Calculated properties

Q: What does rev-vdW-DF2 give for the band of the antisymmetric Ge-H stretch of GeH3 bonded to Ge (2 modes per cell) at the reacting site after the step GeH4(g) → GeH3* + H* (at the two atoms of one dimer (bare Si and bare Ge)) on Si(001)-(2×1) surface terminated with hydrogen except at the reaction site (simulation cell of 2.4 nm²) (remark: the product may have lower forms)?
A: The average length of the bonds undergoing the stretching vibration is 1.542 Å.